DFT results

[r2SCAN+rVV10] lithium metagermanate in #36, silicon replacing germanium, 1 in 6: substitution energy E_sub = -3.56 eV
[GGA-PBEsol] HfSnO₄ in #65, fluorine replacing oxygen (next to 1 Hf and 2 Sn), 1 in 16: substitution energy E_sub = 0.57 eV
[r²SCAN] AgIn₃ in #194, nickel replacing silver, 1 in 6: substitution energy E_sub = 0.31 eV
[GGA-PBEsol] ordered Ga₀.₇₅Al₀.₂₅Sb₀.₅As₀.₅ in #115, lead replacing aluminum, 1 in 4: substitution energy E_sub = 1.24 eV
[r2SCAN+rVV10] InAl₂Sb₃ in #1, tin replacing aluminum (site 2 of 4), 1 in 8 (remark: doubtful: it includes the strain energy of another functional's geometry): substitution energy E_sub = 1.11 eV
[GGA-PBE] TaNbCN in #6, bismuth replacing niobium (site 3 of 3), 1 in 6 (remark: doubtful: it includes the strain energy of another functional's geometry): substitution energy E_sub = 6.80 eV
[PBE+D3] Al₆Te₂SSe₃, antimony replacing selenium (site 2 of 2) in a sheet, 1 in 9 (remark: doubtful: it includes the strain energy of another functional's geometry): substitution energy E_sub = 2.30 eV
[r²SCAN] Mg₂TiGeO₆ in #146, gallium replacing titanium, 1 in 4 (remark: doubtful: it includes the strain energy of another functional's geometry): substitution energy E_sub = 6.19 eV
[PET-OMat-S (machine-learned potential)] GaAl6 in R-3m, Pb substituting for Al (site 2 of 3), 1 in 24: substitution energy E_sub = 1.48 eV
[RPBE] ordered In₀.₄Ga₀.₄Al₀.₂As in #8, tin replacing indium (site 1 of 2), 1 in 6 (remark: doubtful: it includes the strain energy of another functional's geometry): substitution energy E_sub = 0.75 eV
[PET-OMat-S (machine-learned potential)] ordered W₀.₂₅Mo₀.₇₅N in #164, boron replacing nitrogen (next to 3 Mo and 3 W), 1 in 16: substitution energy E_sub = 0.20 eV
[GGA-PBEsol] In₆N₅P in #156, tin replacing indium (site 2 of 6), 1 in 24 (remark: doubtful): substitution energy E_sub = 0.38 eV
[GGA-PBEsol] ordered YTa₀.₅Nb₀.₅O₄ in #5, nitrogen replacing oxygen (site 1 of 4), 1 in 16: substitution energy E_sub = 5.30 eV
[MS2] hafnium carbide in #186, nitrogen replacing carbon (5-fold site), 1 in 16 (remark: doubtful: it includes the strain energy of another functional's geometry): substitution energy E_sub = -2.47 eV
[vdW-DF-cx] Ge₄Si₃C in #160, gallium replacing silicon (site 1 of 3), 1 in 12 (remark: doubtful: it includes the strain energy of another functional's geometry): substitution energy E_sub = -0.72 eV
[r²SCAN] BiRuO3 in R3c, Sn substituting for Bi, 1 in 6: substitution energy E_sub = -0.37 eV
[SevenNet-l3i5+D3(BJ) (machine-learned potential)] In₂AlN₃ in #156, silicon replacing aluminum, 1 in 4: substitution energy E_sub = 0.75 eV
[GGA-PBE] ordered Ta₀.₅Nb₀.₅P in #44, germanium replacing phosphorus (next to 4 Nb and 2 Ta), 1 in 18: substitution energy E_sub = 1.75 eV
[revPBE] Ga₂AlAs₂Sb in #156, selenium replacing arsenic (next to 3 Al and 1 Ga), 1 in 8 (remark: doubtful: it includes the strain energy of another functional's geometry): substitution energy E_sub = 0.19 eV
[GGA-PBEsol] anatase-type ZrO2 in I41/amd, La substituting for Zr, 1 in 18: substitution energy E_sub = 3.77 eV
[SevenNet-l3i5 (machine-learned potential)] ordered Ba₀.₅Sr₀.₅CaNCl in #160, sulfur replacing chlorine (next to 3 Ca and 3 Sr), 1 in 8: substitution energy E_sub = 0.86 eV
[PBE+D3(BJ)] MgAl2S2Se2 in R-3m, Au substituting for Mg, under -2.4% of biaxial strain in the (0001) plane (on the ordered crystal's own axes), 1 in 4: substitution energy E_sub = 4.24 eV
[PET-MAD-S 1.6 (machine-learned potential)] Ag₃Zn₂ in #166, magnesium replacing zinc, 1 in 14: substitution energy E_sub = -0.32 eV
[PET-OMat-S+D3(BJ) (machine-learned potential)] wurtzite copper(I) iodide, tellurium replacing iodine, 1 in 18: substitution energy E_sub = 0.76 eV